an O vacancy near the interface of nitrided SiO2 on 4H-SiC(11-20), 2.0 Å into the amorphous SiO2 from interface 1, at a site bonded to 2 Si, Fermi level at the VBM of 4H-SiC, against O2 molecules by HISS (remark: one site in one model; not checked against measurements) -> formation energy of the defect with charge q = +2 5.48 eV, formation energy of the defect with charge q = +1 6.35 eV, formation energy of the defect with charge q = 0 5.81 eV
surface step Ni(CO)* → Ni* + CO* on the Al/Ni-terminated (110) facet of NiAl at 4.3 Al(CH<sub>3</sub>)/nm² precoverage, lateral cell area: 0.94 nm² by rev-vdW-DF2 (remark: this method puts whole depositions too far uphill) -> reaction energy for separately adsorbed reactants and products 0.62 eV
zinc-blende GaAs [F-43m], S on As's site next to a vacancy of Ga, in its lowest form at each charge by HSE (remark: the spin is unsure; it may have changed its form) -> defect level (0/-1) above E<sub>v</sub> with -2% biaxial strain in the (001) plane, in the energetically preferred orientation 0.129 eV
non-crystalline In–Ga–Zn oxide with [In]:[Ga]:[Zn] = 2:1:3, O atom (bonded to 2 In and 2 Zn at 2.00 to 2.19 Å), pristine, quenched model 7 by HSE06 on r2SCAN geometries (remark: such values missed their lab check; a learned potential made the glass) -> C_Q (e²qQ/h) of ¹⁷O -3.23 MHz
polar Pca2₁ ZrO<sub>2</sub> containing Nd on 6.25% of cation sites together with compensating O-site vacancies on 1.56% of O sites, film orientation (001), biaxial strain 0%, one Zr<sub>30</sub>Nd<sub>2</sub>O<sub>63</sub> SQS, switching path: uniform, via tetragonal by r2SCAN+rVV10 (remark: 4f levels left out) -> volume per cation site at the transition state 34.51 Å3, computed energy band gap (at the transition state) 3.94 eV
surface-fluorinated bixbyite In<sub>2</sub>O<sub>3</sub>(111) (3.4 F_br/nm²), O atom (in CHO2; bonded to C, and to In of the surface; one of 2 alike) of reacted HCOOH (split into CHO2 (on In) and H (on O)), surface concentration Γ = 0.56 nm⁻² by HSE06 ΔSCF on r2SCAN+rVV10 geometries (remark: its lab check passed, but had no case like this; other products may be lower) -> O 1s BE (vs. E<sub>vac</sub> of the adsorbate-free surface, one-point calibration to experiment) 537.60 eV, ΔE<sub>B</sub>(O 1s) relative to the substrate line 2.23 eV
non-crystalline In–Ga–Zn oxide with [In]:[Ga]:[Zn] = 4:1:1, O atom (bonded to 2 In and 1 Ga; 3.36 Å from the defect) at an O vacancy (charge 0; the missing O was bonded to 2 In, 1 Ga and 1 Zn; nearest metals Zn at 1.7 Å, Ga at 2.0 Å, In at 2.4 Å, In at 2.6 Å and Ga at 3.2 Å) by r²SCAN (remark: not checked against measurements; a learned potential made the glass; with the core hole its sign may differ) -> initial-state O 1s core-level binding energy shift relative to the O average in the defect-free film 0.15 eV, initial-state ΔBE(O 1s) vs. the same atom without the defect 0.23 eV
rhombohedral BaTiO<sub>3</sub>, ruthenium interstitial (Ru<sub>i</sub>) by DD-RSH-CAM (remark: a lower state may be missing; a further charge may be stable; the carriers may be the host's own; a charge may not be stable; this method missed its lab check) -> q<sub>max</sub> (stable charge states) 6 e
amorphous InGaZnO4 with 6.9 OH per nm², band of the O-H stretch of OH bonded to Ga (one mode per cell) at the reacting site after the step O-H* + SiMe3(NMe2) → O-SiMe3* + HNMe2, 1.2 nm² cell by r2SCAN+rVV10 (remark: such values missed their lab check in r2SCAN+rVV10; one small patch, and a learned potential made the glass; the product may have lower forms) -> harmonic normal-mode frequency 3797 1/cm, anharmonic wavenumber ν̃_anh (Morse approximation) 3611 1/cm, harmonic wavenumber ν̃ of the deuterated analogue (D instead of H) 2764 1/cm
the aqueous cleavage of the Si-Si bond of Si(OH)3-Si(SiH3)3 (a cluster model of silicon) by HF2⁻, 3 further explicit waters, etchant at 1 mol/L, associative path by ωB97M-V/SMD//B3LYP-D4 (remark: this method missed its lab check; the change with temperature is unreliable) -> overall free-energy barrier ΔG‡ (80 °C, largest climb from the reactants or any earlier minimum) 52.7 kJ/mol, common logarithm of the transition-state theory (TST) rate per bond per second in 1 molar etchant at 80 °C 5.1
F on O's site in amorphous In-Ga oxide (In:Ga = 1:5), at an O site originally bonded to Ga at 1.84 Å, Ga at 1.84 Å, Ga at 1.92 Å by HSE (remark: a learned potential made the glass; not checked against measurements; one site in one model; it settled at another place or with other bonds; includes a lasting rearrangement of the glass) -> Fermi level, counted upwards from the conduction band minimum, at which the ion takes two electrons and parts into a neutral O vacancy and a distant ion (charge +1) 0.35 eV
gaseous Ru(dmae), name: (2-dimethylaminoethoxo)ruthenium by binary-encounter-Bethe (BEB) theory on G0W0 levels//ωB97X-D3(BJ) (remark: not checked against measurements; a ground state's spin is unsure) -> total electron impact ionisation cross-section at 50 eV 25.4 Å², total electron impact ionisation cross-section at 70 eV 26.5 Å², total electron impact ionisation cross-section at 100 eV 25.6 Å², total electron impact ionisation cross-section at 200 eV 20.3 Å², total electron impact ionisation cross-section at 500 eV 12.0 Å², total electron impact ionisation cross-section at 1000 eV 7.25 Å²
monolayer MoSe<sub>2</sub> with an adsorbed Ti_3 cluster, lowest-energy non-flat-lying structure by r2SCAN+rVV10 -> minimum Ti-Ti interatomic distance in the cluster 2.23 angstrom, shortest bond length to surface Se 2.38 angstrom, Σq_Bader over the cluster atoms 1.66 e, Hirshfeld net spin population N↑ − N↓ of the cluster 3.2 μ_B, cluster adhesion energy referenced to the unrelaxed gas-phase cluster in its supported shape (positive means bound) 3.01 eV
wurtzite AlN, titanium dopant on an aluminum site neighboring a silicon dopant on an aluminum site (TiAl–SiAl), charge -1, spin 3/2, about C1 symmetry, nucleus: Al with 4 N at 1.85 to 1.91 Å, 5.24 Å from the atom with the most spin by PBEsol on HSE06 geometries (remark: the isotropic part lacks core polarization) -> isotropic ²⁷Al HFCC 20.6 MHz, ²⁷Al anisotropic hyperfine constant b (A∥ = a + 2b) 0.73 MHz
monoclinic ZrO<sub>2</sub> [P2<sub>1</sub>/c, monoclinic], palladium dopant on a zirconium site (PdZr), charge +1, spin 1/2, about C1 symmetry, nucleus: O with 3 Zr at 2.05 to 2.21 Å, 2.76 Å from the atom with the most spin by PBEsol on HSE06 geometries (remark: a lower, rearranged state exists) -> ¹⁷O Fermi contact term -5.60 MHz, uniaxial hyperfine constant b of the oxygen-17 nucleus (A∥ = a + 2b) -11.9 MHz, atomic spin population (Voronoi partitioning) 0.076 electrons
the aqueous cleavage of the Si-N bond of SiF3-N(SiH3)2 (a cluster model of silicon nitride) by HF2⁻, 6 further explicit waters, etchant at 1 mol/L, associative path by ωB97M-V/C-PCM//B3LYP-D4 (remark: this method missed its lab check) -> ΔG(TS4) vs. separated reactants (Si–N cleavage, 25 °C) -44.6 kJ/mol, free energy of the product complex with respect to the isolated reactants at 25 °C -55.7 kJ/mol